Calculations on gas-phase ligand exchange between TaH(CH3)2Cl2 and BH3 to form TaH2(CH3)Cl2 and BH2CH3 with transition-state theory with Eckart tunneling on ωB97M-V//ωB97X-D3(BJ) (remark: not checked against measurements; in ωB97M-V at 300 °C it's limited by collisions, so only an upper bound; overstated, as the saddle lies below the reactants; the pair may be trapped as a complex) yield a log₁₀ of the rate coefficient in cm³ molecule⁻¹ s⁻¹ at 100 °C in the high-pressure limit of -9.2, a log₁₀ of the rate coefficient in cm³ molecule⁻¹ s⁻¹ at 200 °C in the high-pressure limit of -9.2, a log₁₀ of the rate coefficient in cm³ molecule⁻¹ s⁻¹ at 300 °C in the high-pressure limit of -9.1 and a log₁₀ of the rate coefficient in cm³ molecule⁻¹ s⁻¹ at 400 °C in the high-pressure limit of -9.1.
With transition-state theory with Eckart tunneling on r2SCAN-D4//ωB97X-D3(BJ), we obtain for the homogeneous gas-phase protolytic reaction between SiH(CH3)(OCH3)2 and CH3OH producing SiH(OCH3)3 and CH4 (remark: the same calculation in ωB97M-V missed its lab check on rates) a log₁₀ of the rate coefficient in cm³ molecule⁻¹ s⁻¹ at 100 °C in the high-pressure limit of -34.1, a log₁₀ of the rate coefficient in cm³ molecule⁻¹ s⁻¹ at 200 °C in the high-pressure limit of -30.2, a log₁₀ of the rate coefficient in cm³ molecule⁻¹ s⁻¹ at 300 °C in the high-pressure limit of -27.6 and a log₁₀ of the rate coefficient in cm³ molecule⁻¹ s⁻¹ at 400 °C in the high-pressure limit of -25.7.
Calculations on the gas-phase reaction Hf(CH3O)(MeCp)2(CH3) + cyclo[OSiH2OSiH2] → Hf(OSiH2OSiH2(cyclo[C(CH3)CHCHCHCH]))(CH3O)(MeCp)(CH3) (second reactant: a molecular model of a siloxane ring of two Si; surface modeled: silica) with transition-state theory with Eckart tunneling on r2SCAN-D4//ωB97X-D3(BJ) (remark: not checked against measurements) yield a log₁₀ of the rate coefficient in cm³ molecule⁻¹ s⁻¹ at 100 °C in the high-pressure limit of -23.6, a log₁₀ of the rate coefficient in cm³ molecule⁻¹ s⁻¹ at 200 °C in the high-pressure limit of -21.8, a log₁₀ of the rate coefficient in cm³ molecule⁻¹ s⁻¹ at 300 °C in the high-pressure limit of -20.7 and a log₁₀ of the rate coefficient in cm³ molecule⁻¹ s⁻¹ at 400 °C in the high-pressure limit of -19.8.
With transition-state theory with Eckart tunneling on PW6B95-D3(BJ)//ωB97X-D3(BJ), we obtain for the homogeneous gas-phase protolytic reaction between WO(OH)Cl3 and H2O producing WO(OH)2Cl2 and HCl (remark: the same calculation in ωB97M-V missed its lab check on rates) a log₁₀ of the rate coefficient in cm³ molecule⁻¹ s⁻¹ at 100 °C in the high-pressure limit of -14.9, a log₁₀ of the rate coefficient in cm³ molecule⁻¹ s⁻¹ at 200 °C in the high-pressure limit of -14.7, a log₁₀ of the rate coefficient in cm³ molecule⁻¹ s⁻¹ at 300 °C in the high-pressure limit of -14.6 and a log₁₀ of the rate coefficient in cm³ molecule⁻¹ s⁻¹ at 400 °C in the high-pressure limit of -14.4.
With transition-state theory with Eckart tunneling on r2SCAN-D4//ωB97X-D3(BJ), we obtain for the oxygen-transfer redox reaction Ru(CH2CHCHCH2)(CO)2(g) + N2O(g) → RuO(CH2CHCHCH2)(CO)2(g) + N2(g) (remark: the same calculation in ωB97M-V missed its lab check on rates; a far lower saddle may exist) a log₁₀ of the rate coefficient in cm³ molecule⁻¹ s⁻¹ at 100 °C in the high-pressure limit of -27.2, a log₁₀ of the rate coefficient in cm³ molecule⁻¹ s⁻¹ at 200 °C in the high-pressure limit of -24.3, a log₁₀ of the rate coefficient in cm³ molecule⁻¹ s⁻¹ at 300 °C in the high-pressure limit of -22.4 and a log₁₀ of the rate coefficient in cm³ molecule⁻¹ s⁻¹ at 400 °C in the high-pressure limit of -21.0.
With transition-state theory with Eckart tunneling on PW6B95-D3(BJ)//ωB97X-D3(BJ), we obtain for the homogeneous gas-phase protolytic reaction between WBr5 and PH3 producing W(PH2)Br4 and HBr (remark: the same calculation in ωB97M-V missed its lab check on rates; strong spin-orbit coupling is left out) a log₁₀ of the rate coefficient in cm³ molecule⁻¹ s⁻¹ at 100 °C in the high-pressure limit of -23.0, a log₁₀ of the rate coefficient in cm³ molecule⁻¹ s⁻¹ at 200 °C in the high-pressure limit of -21.1, a log₁₀ of the rate coefficient in cm³ molecule⁻¹ s⁻¹ at 300 °C in the high-pressure limit of -19.8 and a log₁₀ of the rate coefficient in cm³ molecule⁻¹ s⁻¹ at 400 °C in the high-pressure limit of -18.9.
With transition-state theory with Eckart tunneling on PBE0-D3(BJ)//ωB97X-D3(BJ), we obtain for the homogeneous gas-phase protolytic reaction between Pt(CH3)(OH)(CO)2 and H2O producing Pt(OH)2(CO)2 and CH4 (remark: the same calculation in ωB97M-V missed its lab check on rates) a log₁₀ of the rate coefficient in cm³ molecule⁻¹ s⁻¹ at 100 °C in the high-pressure limit of -40.4, a log₁₀ of the rate coefficient in cm³ molecule⁻¹ s⁻¹ at 200 °C in the high-pressure limit of -35.0, a log₁₀ of the rate coefficient in cm³ molecule⁻¹ s⁻¹ at 300 °C in the high-pressure limit of -31.3 and a log₁₀ of the rate coefficient in cm³ molecule⁻¹ s⁻¹ at 400 °C in the high-pressure limit of -28.6.
With transition-state theory with Eckart tunneling on PBE0-D3(BJ)//ωB97X-D3(BJ), we obtain for the homogeneous gas-phase protolytic reaction between SiHCl(CH3)2 and H2 producing SiH2ClCH3 and CH4 (remark: the same calculation in ωB97M-V missed its lab check on rates) a log₁₀ of the rate coefficient in cm³ molecule⁻¹ s⁻¹ at 100 °C in the high-pressure limit of -48.5, a log₁₀ of the rate coefficient in cm³ molecule⁻¹ s⁻¹ at 200 °C in the high-pressure limit of -41.0, a log₁₀ of the rate coefficient in cm³ molecule⁻¹ s⁻¹ at 300 °C in the high-pressure limit of -36.0 and a log₁₀ of the rate coefficient in cm³ molecule⁻¹ s⁻¹ at 400 °C in the high-pressure limit of -32.5.